First-principles data

When Rb3TlSb2 (Ibam) is calculated with r2SCAN+rVV10, the mean Bader charge (Rb) is 0.73 e, the mean Bader charge (Tl) is 0.05 e and the mean Bader charge (Sb) is -1.12 e.
When BaPtPb3 (I4mm) is calculated with DFT (r2SCAN), the mean Bader basin volume (Ba) is 29.5 Å³, the mean Bader basin volume (Pt) is 28.8 Å³ and the mean Bader basin volume (Pb) is 30.6 Å³.
When Sc2Au4ZnSn (R-3m) is calculated with DFT (r2SCAN), the colour CIELAB (L*) is 81, the colour CIELAB (a*) is 3, the colour CIELAB (b*) is 9 and the colour CIELAB (C*) is 9.
When MgAgZnAl (F-43m) is calculated with DFT (r2SCAN), the electrons per atom (filled shells, Ag 4d) is 9.8, the band centre from the Fermi level (filled shells, Ag 4d) is -6.07 eV, the electrons per atom (filled shells, Zn 3d) is 10, the band centre from the Fermi level (filled shells, Zn 3d) is -8.14 eV, the electrons per atom (filled shells, Al 3p) is 3.4 and the band centre from the Fermi level (filled shells, Al 3p) is -3.64 eV.
When C12H12CdO6 (C2/c) is calculated with r2SCAN+rVV10, the electrons per atom (filled shells, Cd 4d) is 10, the band centre from the valence band top (filled shells, Cd 4d) is -6.52 eV, the electrons per atom (filled shells, H 1s) is 0.6, the band centre from the valence band top (filled shells, H 1s) is -6.12 eV, the electrons per atom (filled shells, C 2p) is 2.7 and the band centre from the valence band top (filled shells, C 2p) is -4.81 eV.
When Ir-193 Moessbauer spectrometry of Ca5Ir19P12 (P-62m) is calculated with DFT (r2SCAN), the mean isomer shift against Ir metal is -0.80 mm/s.
When Sc5Si2S2 (Cmce) is calculated with DFT (r2SCAN), the elastic constant (C11) is 194 GPa, the elastic constant (C12) is 49.8 GPa, the elastic constant (C13) is 58.0 GPa, the elastic constant (C22) is 190 GPa, the elastic constant (C23) is 26.9 GPa and the elastic constant (C33) is 194 GPa.
We ran DFT (r2SCAN) on Zr2Al (I4/mcm) and found that its states at the Fermi level per eV per atom of its element (Zr 4d) is 1.02 and its states at the Fermi level per eV per atom of its element (Al 3p) is 0.46.
When Sc6PdIn2 (P-62m) is calculated with DFT (r2SCAN), the absorption of a small sphere in water (400 to 700 nm) is 20 μm²/μm³ and the absorption of a small sphere in water (700 to 1350 nm) is 6.5 μm²/μm³.
When KMg2Cl5 (Cmcm) is calculated with DFT (r2SCAN), the quadrupole coupling size (Mg) is 5.49 MHz and the highest NQR line (Mg) is 1.60 MHz.
When La4Ga2Sn5 (P2/m) is calculated with DFT (r2SCAN), the nearest neighbours (Ga–Ga) is 2.48 Å, the nearest neighbours (Ga–Sn) is 2.71 Å, the nearest neighbours (Sn–Sn) is 2.92 Å, the nearest neighbours (La–Ga) is 3.33 Å and the nearest neighbours (La–Sn) is 3.34 Å.
We ran DFT (r2SCAN) on GdCuAs2 (P4/nmm) and found that its electrons per atom (filled shells, Gd 5d) is 2.2, its electrons per atom (filled shells, Gd 4f) is 7.1, its band centre from the Fermi level (filled shells, Gd 4f) is -5.17 eV, its electrons per atom (filled shells, Cu 3d) is 9.7, its band centre from the Fermi level (filled shells, Cu 3d) is -3.00 eV and its electrons per atom (filled shells, As 4s) is 1.6.
When Sc7Sn3N2 (Cmmm) is calculated with DFT (r2SCAN), the formation energy is -1.18 eV per atom.
When Ti2MnNiIr2Ga2 (P-4m2) is calculated with DFT (r2SCAN), the reflectance (450 nm) is 52 %, the reflectance (550 nm) is 51 %, the reflectance (633 nm) is 52 % and the reflectance (650 nm) is 53 %.
We ran DFT (r2SCAN) on Ce4AmN5 (I4/mmm) and found that its interband ε2 (0.5 eV) is 25, its interband ε2 (0.75 eV) is 15, its interband ε2 (1 eV) is 12, its interband ε2 (1.25 eV) is 9.9, its interband ε2 (1.5 eV) is 7.0 and its interband ε2 (2 eV) is 4.9.
When CsK2AgO (P4/mmm) is calculated with r2SCAN + SOC, the valence spin splitting is 0.00 meV, the valence spin splitting coefficient α is 0.00 eV Å, the conduction spin splitting is 0.00 meV and the conduction spin splitting coefficient α is 0.00 eV Å.
We ran DFT (r2SCAN) on tetragonal CeC2 and found that its interband ε2 (0.5 eV) is 55, its interband ε2 (0.75 eV) is 62, its interband ε2 (1 eV) is 34, its interband ε2 (1.25 eV) is 23, its interband ε2 (1.5 eV) is 11 and its interband ε2 (2 eV) is 7.4.
When Ta6PtAl (Pm-3) is calculated with DFT (r2SCAN), the bulk modulus is 216 GPa.
We ran DFT (r2SCAN) on PdAg4Au5 (P4/mmm) and found that its states at the Fermi level per eV per atom of its element (Pd 4d) is 0.45, its states at the Fermi level per eV per atom of its element (Ag 4d) is 0.041 and its states at the Fermi level per eV per atom of its element (Au 5d) is 0.096.
We ran DFT (r2SCAN) on VFeCoNi (Pmmm) and found that its formation energy is -0.13 eV per atom.
When ZnIn2Se2S2 (P1) is calculated with r2SCAN+rVV10, the energy above hull is 18 meV/atom, the cohesive energy is 3.42 eV/atom and the density is 4.86 g/cm³.
When La3Pt4In2Ge2 (P-3m1) is calculated with DFT (r2SCAN), the mean Bader basin volume (La) is 21.0 Å³, the mean Bader basin volume (Pt) is 27.4 Å³, the mean Bader basin volume (In) is 21.2 Å³ and the mean Bader basin volume (Ge) is 20.2 Å³.
We ran DFT (r2SCAN) on Ca2NiCu (Amm2) and found that its mean Bader basin volume (Ca) is 15.9 Å³, its mean Bader basin volume (Ni) is 29.7 Å³ and its mean Bader basin volume (Cu) is 28.6 Å³.
We ran DFT (r2SCAN) on AgPt2Se4 (Fd-3m) and found that its mean Bader charge (Ag) is 0.29 e, its mean Bader charge (Pt) is 0.17 e and its mean Bader charge (Se) is -0.16 e.